DFT results

[r2SCAN on r2SCAN+rVV10 geometries] dried amorphous SiO2, with strained, exposed Si and 1.4 free OH per nm², reacted acetic acid (split into C2H3O2 (on Si) and H (on O)), coverage 0.69 per nm² (remark: one small patch, and a learned potential made the glass; the surface is metastable, as it has a lower form; other products may be lower): change in vacuum level on adsorption (after minus before) = -0.50 eV